{"formula": "rhombohedral Tb2OI2", "sg": "R-3m, rhombohedral", "xc": "rev-vdW-DF2", "volumetric mass density [g/cc]": 7.72, "decomposition energy ΔE_d (compound minus competing phases) [meV/atom]": 205, "DOS(E_F) [per eV per atom]": 0.05}
{"formula": "triclinic BiV5O10", "sg": "P1, triclinic", "xc": "r²SCAN+U", "volumetric mass density [g/cc]": 5.67, "decomposition energy ΔE_d (compound minus competing phases) [meV/atom]": 9}